{"formula": "isolated TiO2(110) slab of 12 cation layers cleaved from bulk anatase (I41/amd)", "case": "adsorbate-free", "xc": "r²SCAN+rVV10", "remark": "not checked against measurements; these methods wrongly put other TiO2 phases below rutile", "energy difference ΔE relative to the bulk tetragonal rutile (P42/mnm) phase [meV per cation]": 397.1, "E_rel of the parent bulk (ref. bulk rutile, P42/mnm) [meV per cation]": -4.3}
{"formula": "O loss from adsorbed MoOCl3 to give MoCl3* and O* on β-Mo2N(001) with Mo/N termination", "xc": "harmonic transition-state theory on rev-vdW-DF2", "remark": "this method missed its lab check on barriers; it probably has a faster way to split", "200 °C forward rate constant, log10(k/s⁻¹)": -4.8, "300 °C forward rate constant, log10(k/s⁻¹)": -1.5, "400 °C forward rate constant, log10(k/s⁻¹)": 0.8, "log10 kb (s⁻¹ per site, unit coverages) at 300 °C": 6.1, "log10 γ at 300 °C, γ = reaction probability per gas-surface collision": 0.0}
{"formula": "dihafnium silicide", "sg": "I4/mcm", "case": "structure optimized with r2SCAN", "xc": "r²SCAN with spin–orbit coupling", "average carrier speed at the Fermi level [×10⁵ m/s]": 5.22}
{"formula": "a-BN with sp² hybridization", "case": "reaction B-N + H2 → B-H + H-N of one molecule with one B-N bond, one representative bond, d(B–N) = 1.46 Å, forming ∠B–N–B = 119° and 129°, attacked B bound to 3 N, leaving N to 3 B", "xc": "transition-state theory on r²SCAN+rVV10", "remark": "not checked against measurements; the glass is a bond-switching model; the attacked bond doesn't fully break; no tunnelling or back reaction", "log10 of the pre-exponential factor in s⁻¹ at 900 °C, including the zero-point contribution": 9.1}